Computed values

Calculations on Mn2FePb in No. 123 with hybrid DFT (HSE06) (remark: doubtful) yield a ΔE_f of 0.13 eV per atom.
With r2SCAN+D4, we obtain for KAlSiO4 in I-4 a ΔE_f of -3.02 eV per atom. Measurements on KAlSiO4 (kaliophilite) find a formation enthalpy of -2121.3 kJ/mol (298 K).